Simulation summary

We ran r²SCAN on Sr4O3(O2) (P4/mmm) and found that its mass per unit volume is 4.84 g cm⁻³ and its atomisation energy per atom is 5.00 eV atom⁻¹.

When Mg2Co3Ge (P63/mmc) is calculated with r²SCAN, the mass per unit volume is 5.99 g cm⁻³, the E_hull (compound itself excluded from the hull) is 40 meV per atom, the atomisation energy per atom is 3.72 eV atom⁻¹ and the density of states at the Fermi level is 0.66 per eV per atom.

When Ti2V9Se16 (P-1) is calculated with GGA-PBEsol, the mass per unit volume is 6.25 g cm⁻³, the E_hull (compound itself excluded from the hull) is 12 meV per atom and the density of states at the Fermi level is 0.43 per eV per atom.

When LiThBiTe (P-3m1) is calculated with r2SCAN+D4, the mass per unit volume is 7.23 g cm⁻³ and the E_hull (compound itself excluded from the hull) is 117 meV per atom.

We ran r²SCAN on BaB5C2N2H3 (Pc) and found that its mass per unit volume is 3.10 g cm⁻³, its E_hull (compound itself excluded from the hull) is 26 meV per atom and its atomisation energy per atom is 5.66 eV atom⁻¹.

When CaIrSn2 (Cmcm) is calculated with rev-vdW-DF2, the mass per unit volume is 7.92 g cm⁻³, the E_hull (compound itself excluded from the hull) is 111 meV per atom and the density of states at the Fermi level is 0.52 per eV per atom.

When Sr3LaH9 (Pmma) is calculated with r²SCAN, the mass per unit volume is 3.57 g cm⁻³, the E_hull (compound itself excluded from the hull) is 37 meV per atom and the atomisation energy per atom is 2.97 eV atom⁻¹.

We ran r²SCAN on Y5Ru3 (P4/ncc) and found that its mass per unit volume is 6.67 g cm⁻³, its E_hull (compound itself excluded from the hull) is 21 meV per atom, its atomisation energy per atom is 5.25 eV atom⁻¹ and its density of states at the Fermi level is 0.50 per eV per atom.

We ran r2SCAN+D4 on V2WO8 (P-3m1) and found that its mass per unit volume is 4.53 g cm⁻³ and its E_hull (compound itself excluded from the hull) is 52 meV per atom.

We ran r²SCAN on Ni2PtSe4 (R-3m) and found that its mass per unit volume is 7.86 g cm⁻³, its E_hull (compound itself excluded from the hull) is 89 meV per atom, its atomisation energy per atom is 3.89 eV atom⁻¹ and its density of states at the Fermi level is 0.42 per eV per atom.

We ran r2SCAN+rVV10 on PbSn3O8 (P2/m) and found that its mass per unit volume is 7.67 g cm⁻³, its E_hull (compound itself excluded from the hull) is 12 meV per atom and its atomisation energy per atom is 4.73 eV atom⁻¹.

We ran r²SCAN on BaPtSi (P213) and found that its mass per unit volume is 8.04 g cm⁻³, its E_hull (compound itself excluded from the hull) is -170 meV per atom, its atomisation energy per atom is 5.21 eV atom⁻¹ and its density of states at the Fermi level is 0.20 per eV per atom.